First-principles data

- luzonite Ga<sub>3</sub>AlAs<sub>4</sub> (P-43m), interstitial silicon, ordered alloy: hybrid DFT (HSE06) (remark: a charge may not be stable; a lower state may be missing; a further charge may be stable; this method missed its lab check) lowest stable charge state -2 e
- acetylacetone (enol) adsorbed on bare α-Al2O3(1-102), not dissociated, surface concentration 0.82E14 cm-2: r2SCAN+rVV10 (remark: at best metastable, as a reacted form is lower in r2SCAN+rVV10) surface preparation energy (distortion to the adsorption geometry) 0.31 eV, adsorbate strain energy (distortion/interaction analysis) 0.18 eV, interaction energy of adsorbate and substrate frozen in their adsorbed geometries -2.63 eV, ΔE<sub>c</sub>,nl on adsorption (nonlocal dispersion term) -0.52 eV
- a free-standing (100) film of 7 cation layers cut from rock salt (Fm-3m) MgO, 3×3 cell, bare, doped with 1 Zn for Mg per 79 Å² cell, dopants in the middle layers: r2SCAN+rVV10 (remark: not checked against measurements) average ECN of Zn 6.0, average Zn–ligand distance in the first coordination shell 2.122 angstrom, average Bader charge on the zinc atoms 1.28 e, average change in the vectors between bonded atoms far from any dopant 0.00 angstrom
- gaseous VCl3(NEt2)⁻, triplet, anion of: trichloro(diethylamido)vanadium: ωB97X-D3(BJ) center–ligand internuclear distance R(V–Cl) 2.283 angstrom, V–N distance 1.851 angstrom, narrowest Cl–V–Cl angle 109 deg, maximum Cl-V-Cl angle 114 deg, Cl-V-N bond angle (min.) 104 deg, widest Cl–V–N angle 112 deg
- InP (P6<sub>3</sub>mc), wurtzite phase, under uniaxial tensile stress in the [2-1-10] direction: DFT (r2SCAN) strain perpendicular to both the pulling direction and [0001] at 28.1% axial extension -15.3 %
- amorphous phase of In-Ga-Zn-O with 2:1:1 cation stoichiometry, O atom (bonded to 3 In and 1 Zn; 2.69 Å from the defect) at interstitial H (charge -1; as a hydroxyl; nearest metals Zn at 2.6 Å, Ga at 2.7 Å, In at 2.7 Å, In at 2.7 Å and Zn at 3.1 Å): DFT (r2SCAN) (remark: not checked against measurements; a learned potential made the glass; it may ionize in a larger cell; metals trap two of the electrons, and in HSE06 such forms are almost never as stable as charge +1; without the cell's charged background, about 0.2 eV higher per unit of positive charge; with the core hole its sign may differ) initial-state O 1s core-level shift (CLS) from the mean O binding energy in the defect-free film -0.33 eV, defect-induced initial-state shift in the O 1s binding energy of the same atom -0.13 eV
- interstitial Sr in amorphous Ta<sub>2</sub>O<sub>5</sub>, charge state +2, E<sub>F</sub> at midgap, averaged over the lowest-energy site of each cell: r2SCAN+rVV10 on r2SCAN geometries (remark: not checked against measurements; a learned potential made the glass) incorporation energy with respect to bulk Sr -6.37 eV, solution energy referenced to the isolated Sr atom -8.35 eV
- wurtzite AlN (P63mc), Hf on Al's site next to O on N's site, charge +1, spin 1/2, about C1 symmetry, nucleus: N with 3 Al at 1.87 to 1.90 Å and 1 Hf at 2.10 Å, 2.1 Å from the atom with the most spin: r2SCAN on HSE06 geometries ¹⁴N quadrupole coupling constant e²qQ/h -0.78 MHz, Voronoi spin population of the atom 0.044 electrons
- reaction Ir(EtCp)(chd)* → Ir(EtCp)* + chd* on Ir(111) precovered with 5.0 O per nm², 1.61 nm² cell, chd: 1,3-cyclohexadiene: harmonic transition-state theory on optB88-vdW//rev-vdW-DF2 (remark: the same calculation in rev-vdW-DF2 missed its lab check on clean surfaces' barriers; the path may rise further; any barrier to entering the layer is left out; only an estimate, as no saddle converged; may be too fast, as any rise to the separated fragments isn't counted) common logarithm of the reaction probability per surface collision from the gas phase at 300 °C, layer blocking not included 0.0
- 4H-SiC(0001) with a single hydrogen atom chemisorbed on each first-layer Si atom, etch step (*C)3Si• + CF4(g) → (*C)3SiF + CF3(g) (the dangling bond taking F from CF4), simulation box with 0.98 nm² in-plane area: HSE06-D3(BJ)//r2SCAN+rVV10 with a ωB97M-V cluster correction (remark: r2SCAN+rVV10 missed its lab check on barriers; on the hexagonally stacked one of this polytype's two terraces; semilocal DFT tends to lower or remove radicals' barriers) forward barrier from the adsorbed state 1.33 eV, transition-state energy relative to the separated reactants 1.21 eV, reverse barrier from the adsorbed products 2.53 eV
- reaction Ru(CH3)Cp(CO)2* → Ru(cyclo[CCHCHCHCH])(CH3)(CO)2* + H* on Ru(0001) precovered with 10.1 O per nm², slab area 1.59 × 10⁻¹⁴ cm² per cell: optB88-vdW//rev-vdW-DF2 (remark: the same calculation in rev-vdW-DF2 missed its lab check on clean surfaces' barriers; it binds differently on the clean surface) coverage-induced shift of the transition-state energy from its clean-surface value, both relative to the gas phase 2.34 eV
- c-In<sub>2</sub>O<sub>3</sub>, substitutional tellurium impurity at the oxygen site, total spin moment of 0 μB in the +6 charge state and 1 μB in the +5 charge state, with a metastable structure in the +6 charge state: HISS (remark: it has rearranged away from the named sites; a lower state was found; one charge is never the lowest (negative U); an unsure charge correction; from an extrapolated curve; such values missed their lab check) ΔE<sub>rel</sub> at q = +5, initial geometry q = +6 2.33 eV
- CH<sub>3</sub>C(C)O(ads) → CH<sub>3</sub>CO(ads) + C(ads) on Pt(111): optB88-vdW//rev-vdW-DF2 (remark: not checked against measurements) reaction energy E<sub>rxn</sub>, non-interacting separate adsorbates 0.07 eV
- Ga<sub>2</sub>O<sub>3</sub> (C2/m), brittle cleavage parallel to the (010) crystallographic plane, β-gallia-type structure, axes b < c < a, β = 104°, a cut that shares one atomic plane's atoms between the two sides, with Ga and O outermost on both sides: DFT (r2SCAN) (remark: not checked against measurements; a lower structure may be missing; may depend on the slab's thickness; the clean faces are a reconstruction, which may need heat to form) relaxed W<sub>sep</sub> (1×1 cell, total for the two surfaces) 3.16 J/m^2
- bare cubic TaN(100), distorted, O atom (in CH3O; bonded to C, and to Ta of the surface) of reacted SiMe3(OMe) (split into C3H9Si (on N) and CH3O (on Ta)), coverage 0.65 per nm²: PBEsol ΔSCF on r2SCAN+rVV10 geometries (remark: not checked against measurements; the thin slab distorts; the surface is metastable, as it has a lower form; the slab is probably too thin, so it may be 0.4 eV off; other products may be lower) core-level O 1s binding-energy shift (relative to O bonded to C and Si in gaseous SiMe3(OMe), after adding the adsorbate-free surface's work function) -2.58 eV
- Ni<sub>2</sub>Al<sub>3</sub> (P-3m1), vacancy-assisted bismuth migration, Al-site substitutional–vacancy pair, vacancy also on the Al site: optB86b-vdW on r2SCAN geometries (remark: not checked against measurements; an upper bound; activation energies built on it missed their lab check) E<sub>m</sub> in the (001) plane 1.73 eV, upper bound on the barrier to 3D long-range migration, E<sub>m</sub> 2.32 eV, maximum saddle-point energy of the dopant-moving jumps, with the lowest dopant–vacancy pair as zero 0.89 eV
- amorphous ternary oxide containing indium and gallium in a mole ratio of 1 to 1, O atom (bonded to 3 In and 1 Ga; 2.71 Å from the defect) at interstitial H (charge +1; as a hydroxyl; nearest metals Ga at 2.3 Å, Ga at 2.5 Å, In at 2.7 Å, In at 2.8 Å and Ga at 3.3 Å): HSE06 on r2SCAN geometries (remark: such values missed their lab check; a learned potential made the glass; includes a lasting rearrangement of the glass) ¹⁷O NMR quadrupolar coupling parameter C_Q 1.91 MHz
- GaAs (F-43m), Au substituting for Ga at the As core of the Lomer edge dislocation, Burgers vector 1/2⟨110⟩, line along ⟨110⟩, glide plane (001), core structure: 5/7 ring, one defect per 16.0 Å of line: DFT (r2SCAN) (remark: this method missed its lab check in Si; includes the potential of a charged line, which depends on the cell; the crystal between the cell's cores is strongly sheared) E<sub>b</sub> to the dislocation (E<sub>b</sub> > 0 attractive), E<sub>F</sub> − E<sub>VBM</sub> = 0.24 eV 1.41 eV, E<sub>b</sub> to the dislocation (E<sub>b</sub> > 0 attractive), E<sub>F</sub> − E<sub>VBM</sub> = 0.37 eV 1.57 eV
- amorphous phase of In-Ga-Zn-O with 1:3:6 cation stoichiometry, O atom (bonded to 1 In and 3 Zn at 1.95 to 2.09 Å), defect-free, melt-quenched sample 6: DFT (r2SCAN) (remark: such values missed their lab check; a learned potential made the glass) ¹⁷O NMR quadrupolar coupling parameter C_Q -2.87 MHz, electric field gradient asymmetry parameter 0.45
- HF-induced splitting of GeH<sub>3</sub>-SiH<sub>3</sub> (SiGe model cluster) at its Ge–Si bond with H<sub>3</sub>O⁺ as co-reactant under aqueous conditions, adduct-free direct pathway, 1 M etchant as a preformed complex, 3 added explicit waters: ωB97M-V/C-PCM//B3LYP-D4 (remark: this method missed its lab check) complexation free energy at 25 °C (reactant complex minus separated reactants) 47.6 kJ/mol, G(TS) − G(separated reactants) for Ge–F bond making, Ge–Si bond breaking and 3 H transfers at 25 °C 208.7 kJ/mol, ΔG of the product complex vs. separated reactants (25 °C) 11.1 kJ/mol
- zinc blende Al0.67Sc0.33N with Ca on 8.33% of the cation sites and Si on 8.33% of the cation sites, stress-free, one quasi-random Al24Sc16Si4Ca4N48 cell: DFT (r2SCAN) (remark: not checked against measurements) unit-cell parameter a 4.587 angstrom
- amorphous In-Ga-Zn oxide (In:Ga:Zn = 1:3:2), O atom (bonded to 1 In, 1 Ga and 1 Zn; 3.31 Å from the defect) at an O vacancy (charge 0; the missing O was bonded to 1 In, 1 Ga and 2 Zn; nearest metals In at 1.5 Å, Zn at 1.8 Å, Ga at 2.0 Å, Zn at 2.5 Å and Ga at 3.6 Å): DFT (r2SCAN) (remark: not checked against measurements; a learned potential made the glass; with the core hole its sign may differ) initial-state O 1s core-level shift (CLS) from the mean O binding energy in the defect-free film -0.44 eV, defect-induced initial-state shift in the O 1s binding energy of the same atom 0.05 eV
- In vacancy close to the In<sub>0.5</sub>Ga<sub>0.5</sub>As(110)/Al<sub>2</sub>O<sub>3</sub> interface, interface 2 (lower In<sub>0.5</sub>Ga<sub>0.5</sub>As (110) vs Al<sub>2</sub>O<sub>3</sub>), 7.0 Å into In<sub>0.5</sub>Ga<sub>0.5</sub>As, site with 4 As bonds: hybrid DFT (HSE06) (remark: one site in one model; the defect moves or rebonds away from this site) net magnetic moment (spin only) in charge state +3 0.00 Bohr magnetons, shortest distance between As atoms on opposite sides of the vacancy, charge state +3 2.48 angstrom
- Mo3Si (Pm-3n), interstitial S, another low site, S next to 1 Si and 4 Mo, 1.33 Å from the nearest ideal Si site: RPBE on rescaled r2SCAN geometries (remark: not checked against measurements) site energy relative to the r2SCAN minimum, S surrounded by 1 Si and 4 Mo with displaced host Si, ZPE-uncorrected 0.05 eV
- amorphous phase of In-Ga-Zn-O with 4:1:1 cation stoichiometry, O atom (bonded to 4 In at 2.05 to 2.39 Å), defect-free, melt-quenched sample 7: DFT (r2SCAN) (remark: such values missed their lab check; a learned potential made the glass) ¹⁷O NMR quadrupolar coupling parameter C_Q 2.01 MHz, electric field gradient asymmetry parameter 0.74
- α-cristobalite SiO<sub>2</sub>(101) slab bearing 4.9 fluorine atoms per square nanometer, one impact of a neutral 25 eV Ar atom, vertical incidence, aimed 0.1 Å from the highest Si, line passing 0.72 Å from an F at z = +1.3 Å and 0.10 Å from an Si at z = −0.1 Å (z up from the top), slab 0 K, depth below the host's top atom, negative above: r2SCAN molecular dynamics (remark: one trajectory, not a mean) shortest projectile–atom distance in the 1.2 fs snapshot 3.23 angstrom, shortest projectile–atom distance in the 7.1 fs snapshot 2.60 angstrom, shortest projectile–atom distance in the 13 fs snapshot 2.01 angstrom, shortest projectile–atom distance in the 20.4 fs snapshot 1.62 angstrom, shortest projectile–atom distance in the 30.8 fs snapshot 2.21 angstrom, shortest projectile–atom distance in the 44.4 fs snapshot 1.96 angstrom
- the transition state of the gas-phase protolysis SiH2I2 + PH3 → PH2SiH2I + HI, singlet path: ωB97X-D3(BJ) magnitude of the imaginary wavenumber 857 cm-1, internuclear distance R(I–P) of the additional bond between the two reactant fragments 3.22 angstrom, I-P MBO (additional reactant–reactant bond) 0.22, net charge of the first reactant fragment from Hirshfeld population analysis -0.27 e
- ring fragment cyclo[CH<sub>2</sub>CH<sub>2</sub>CH<sub>2</sub>CH<sub>2</sub>CH<sub>2</sub>] on Al-terminated D0_23-ZrAl<sub>3</sub>(110): rev-vdW-DF2 (remark: this method missed its lab check on binding energies) harmonic Gibbs free energy of adsorption at 10 Pa and 200 °C 0.73 eV, harmonic Gibbs free energy of adsorption at 10 Pa and 300 °C 0.95 eV, harmonic Gibbs free energy of adsorption at 10 Pa and 400 °C 1.17 eV
- monoclinic ZrO<sub>2</sub>, lanthanum-nitrogen pair (La<sub>Zr</sub>–N<sub>O</sub>), lowest-energy structure taken separately for each charge: DD-r2SCAN (remark: the supercell may bias an open shell's anisotropy; not checked against measurements) lowest diagonal component of the elastic dipole tensor in its principal axes, for charge state +1 and a Fermi level at the valence band edge (positive if it swells the crystal) 14.0 eV, P<sub>2</sub> (principal elastic dipole components ordered P<sub>1</sub> ≤ P<sub>2</sub> ≤ P<sub>3</sub>, positive = expansive), q = +1, E<sub>F</sub> = E<sub>VBM</sub> 22.6 eV, largest principal value of the elastic dipole tensor in charge state +1 with the Fermi level at the VBM (positive for lattice expansion) 28.9 eV
- clean Si(100)-p(2×2) with buckled dimers, band of the antisymmetric N-C stretch of CH3 bonded to N (one mode per cell) at the reacting site after the step SiMe3(NMe2) → SiMe3* + NMe2*, computational cell 1.2 nm² in area: rev-vdW-DF2 (remark: the product may have lower forms) ν̃_harm 1161 cm-1
- Si(CH<sub>3</sub>)<sub>2</sub>(NH<sub>2</sub>)-NHSiH<sub>3</sub> + NH<sub>4</sub>⁺/F⁻ (aqueous Si–N cleavage, SiCN cluster model), with 3 extra water molecules treated explicitly, 1 mol L⁻¹ preassembled etchant, via an associative pathway: ωB97M-V/SMD//B3LYP-D4 (remark: this method missed its lab check) complexation free energy at 25 °C (reactant complex minus separated reactants) 18.8 kJ/mol, ΔG at 25 °C from the separated reactants to the first transition state (Si–F bond formation with hydrogen transfer) 66.5 kJ/mol, ΔG<sub>IM</sub> relative to the sum of the isolated reactants (adduct intermediate, T = 25 °C) 36.1 kJ/mol, ΔG of the product complex vs. separated reactants (25 °C) -24.3 kJ/mol
- amorphous ternary oxide containing gallium and zinc in a mole ratio of 1 to 5, O atom (bonded to 4 Zn at 1.96 to 2.01 Å), defect-free, melt-quenched sample 5: HSE06 on r2SCAN geometries (remark: such values missed their lab check; a learned potential made the glass) ¹⁷O NMR quadrupolar coupling parameter C_Q 1.02 MHz